Simulation summary

yttrium platinum silicide (Y3Pt4Si4) (Immm, #71) was studied in DFT (r2SCAN), where its permittivity at 633 nm (ε1) equals 13 and its permittivity at 633 nm (ε2) equals 19. intermetallic YZr2Rh2 (I4/mmm, #139) was studied in DFT (r2SCAN), where its permittivity at 633 nm (ε1) equals 3.3 and its permittivity at 633 nm (ε2) equals 20. Within DFT (r2SCAN), calcium platinum gallium silicide (Ca2Pt4Ga3Si) (P-4m2, #115) is found to have a permittivity at 633 nm (ε1) of -12 and a permittivity at 633 nm (ε2) of 16. Sc4Pd4Pt5 (I4/m) was studied in DFT (r2SCAN), where its permittivity at 633 nm (ε1) equals 1.8 and its permittivity at 633 nm (ε2) equals 22. La2Pt4Ga3Sb (P-4m2) was studied in DFT (r2SCAN), where its permittivity at 633 nm (ε1) equals -4.5 and its permittivity at 633 nm (ε2) equals 13. Within DFT (r2SCAN), intermetallic SrPt2Al2 (I4/mmm, #139) is found to have a permittivity at 633 nm (ε1) of -16 and a permittivity at 633 nm (ε2) of 14. Within DFT (r2SCAN), intermetallic CaAu5Ga2 (Immm, #71) is found to have a permittivity at 633 nm (ε1) of -14 and a permittivity at 633 nm (ε2) of 17. intermetallic Ni3Pt (P4/mmm, #123) was studied in DFT (r2SCAN), where its permittivity at 633 nm (ε1) equals -17 and its permittivity at 633 nm (ε2) equals 21. titanium tantalum phosphide (TiTaP2) (P-3m1, #164) was studied in DFT (r2SCAN), where its permittivity at 633 nm (ε1) equals 1.6 and its permittivity at 633 nm (ε2) equals 20. Within DFT (r2SCAN), Hf2FeNi (P4/mmm) is found to have a permittivity at 633 nm (ε1) of 3.8 and a permittivity at 633 nm (ε2) of 15. Within DFT (r2SCAN), barium aluminum germanide (BaAl3Ge) (I4mm, #107) is found to have a permittivity at 633 nm (ε1) of 4.3 and a permittivity at 633 nm (ε2) of 27. Within DFT (r2SCAN), intermetallic CaPd14Bi (P4/mmm, #123) is found to have a permittivity at 633 nm (ε1) of -9.9 and a permittivity at 633 nm (ε2) of 18. Within r²SCAN+rVV10, Ba2PtAu3Sb4 (P-4m2) is found to have a permittivity at 633 nm (ε1) of 2.4 and a permittivity at 633 nm (ε2) of 15. Sr2SiN2 (Cmce, #64) was studied in DFT (r2SCAN), where its permittivity at 633 nm (ε1) equals 5.7 and its permittivity at 633 nm (ε2) equals 1.6. Within DFT (r2SCAN), Ir3Ge2P2 (P21/c) is found to have a permittivity at 633 nm (ε1) of 9.0 and a permittivity at 633 nm (ε2) of 16. Within r²SCAN+rVV10, barium tin sulfide (Ba2Sn2S5) (C2/m, #12) is found to have a permittivity at 633 nm (ε1) of 1.6 and a permittivity at 633 nm (ε2) of 6.2. Within DFT (r2SCAN), intermetallic LaSc3Fe (Pm-3m, #221) is found to have a permittivity at 633 nm (ε1) of 3.3 and a permittivity at 633 nm (ε2) of 26. intermetallic ZrNiAl (P-62m, #189) was studied in DFT (r2SCAN), where its permittivity at 633 nm (ε1) equals 0.07 and its permittivity at 633 nm (ε2) equals 29. intermetallic Sc6PdCu5 (Cmmm, #65) was studied in DFT (r2SCAN), where its permittivity at 633 nm (ε1) equals -3.9 and its permittivity at 633 nm (ε2) equals 6.7. intermetallic LaPd (Cmcm, #63) was studied in DFT (r2SCAN), where its permittivity at 633 nm (ε1) equals -0.49 and its permittivity at 633 nm (ε2) equals 16. Within DFT (r2SCAN), Zr8C3O2 (C2/m, #12) is found to have a permittivity at 633 nm (ε1) of 1.5 and a permittivity at 633 nm (ε2) of 14. strontium gallium silicide (SrGaSi) (P-6m2, #187) was studied in DFT (r2SCAN), where its permittivity at 633 nm (ε1) equals 8.8 and its permittivity at 633 nm (ε2) equals 7.4. La2Pd3PtSn2 (P3m1) was studied in DFT (r2SCAN), where its permittivity at 633 nm (ε1) equals -0.54 and its permittivity at 633 nm (ε2) equals 8.3. Within DFT (r2SCAN), γ-Zn11Co2 is found to have a permittivity at 633 nm (ε1) of 6.7 and a permittivity at 633 nm (ε2) of 36. Within DFT (r2SCAN), intermetallic BaZnGa6 (P4/mmm, #123) is found to have a permittivity at 633 nm (ε1) of -3.6 and a permittivity at 633 nm (ε2) of 22. Within DFT (r2SCAN), BiSc6P2S3 (C2/m, #12) is found to have a permittivity at 633 nm (ε1) of 4.8 and a permittivity at 633 nm (ε2) of 7.8. La4Rh7P6 (Im-3m) was studied in DFT (r2SCAN), where its permittivity at 633 nm (ε1) equals -2.2 and its permittivity at 633 nm (ε2) equals 20. barium silver telluride (Ba2AgTe4) (P-4m2, #115) was studied in r²SCAN+rVV10, where its permittivity at 633 nm (ε1) equals 0.69 and its permittivity at 633 nm (ε2) equals 0.69. Ba2Pd6CuSb (C2/m) was studied in DFT (r2SCAN), where its permittivity at 633 nm (ε1) equals 2.1 and its permittivity at 633 nm (ε2) equals 19. AgSn4Te5 (I4/mmm) was studied in r²SCAN+rVV10, where its permittivity at 633 nm (ε1) equals -4.1 and its permittivity at 633 nm (ε2) equals 46. Within DFT (r2SCAN), intermetallic MgPd2Sn (Fm-3m, #225) is found to have a permittivity at 633 nm (ε1) of -4.8 and a permittivity at 633 nm (ε2) of 2.1. D019 Al3Ti was studied in DFT (r2SCAN), where its permittivity at 633 nm (ε1) equals 2.8 and its permittivity at 633 nm (ε2) equals 23.